Computed values

When triclinic RbTi2Cl8 (space group P-1) is calculated with r2SCAN+U+rVV10, the nearest neighbours (Ti–Cl) is 2.22 Å and the nearest neighbours (Rb–Cl) is 3.52 Å. When orthorhombic SrAu5Al2 (space group Immm) is calculated with DFT-r2SCAN, the nearest neighbours (Au–Al) is 2.49 Å and the nearest neighbours (Sr–Au) is 3.35 Å. When tetragonal Ba2Pd4AuIn3 (space group P-4m2) is calculated with DFT-r2SCAN, the nearest neighbours (Pd–In) is 2.69 Å, the nearest neighbours (Pd–Au) is 2.76 Å and the nearest neighbours (Ba–Au) is 3.57 Å. When tetragonal Li2CaYF8 (space group I-4) is calculated with DFT-r2SCAN, the nearest neighbours (Li–F) is 1.87 Å, the nearest neighbours (Y–F) is 2.25 Å and the nearest neighbours (Ca–F) is 2.33 Å. We ran DFT-r2SCAN on tetragonal YMgSn2 (space group P4/mmm) and found that its nearest neighbours (Mg–Sn) is 3.22 Å and its nearest neighbours (Y–Sn) is 3.22 Å. When monoclinic ZrTi5N4 (space group C2/m) is calculated with DFT-r2SCAN, the nearest neighbours (Ti–N) is 2.03 Å and the nearest neighbours (Zr–N) is 2.19 Å. We ran r2SCAN+rVV10 on orthorhombic Cs5Cu3I2Cl6 (space group Cmcm) and found that its nearest neighbours (Cu–Cl) is 2.27 Å, its nearest neighbours (Cu–I) is 2.69 Å and its nearest neighbours (Cs–Cl) is 3.40 Å. When trigonal Zn2Ga4Al3 (space group P3m1) is calculated with DFT-r2SCAN, the nearest neighbours (Zn–Ga) is 2.56 Å, the nearest neighbours (Zn–Al) is 2.75 Å, the nearest neighbours (Ga–Al) is 2.84 Å and the nearest neighbours (Ga–Ga) is 2.86 Å. We ran r2SCAN+rVV10 on rhombohedral CsCu2SbCl6 (space group R-3) and found that its nearest neighbours (Cu–Cl) is 2.22 Å, its nearest neighbours (Sb–Cl) is 2.67 Å and its nearest neighbours (Cs–Cl) is 3.41 Å. When triclinic Dy2Cu(SO4)2(TeO3)2 (space group P-1) is calculated with r2SCAN+U, the nearest neighbours (S–O) is 1.46 Å, the nearest neighbours (Te–O) is 1.88 Å, the nearest neighbours (Cu–O) is 1.94 Å and the nearest neighbours (Dy–O) is 2.27 Å. When trigonal ScHf3N2 (space group P-3m1) is calculated with DFT-r2SCAN, the nearest neighbours (Hf–N) is 2.24 Å and the nearest neighbours (Sc–N) is 2.26 Å. We ran DFT-r2SCAN on trigonal NaAcRuH6 (space group P3m1) and found that its nearest neighbours (Ru–H) is 1.70 Å, its nearest neighbours (Na–H) is 2.37 Å and its nearest neighbours (Ac–H) is 2.56 Å.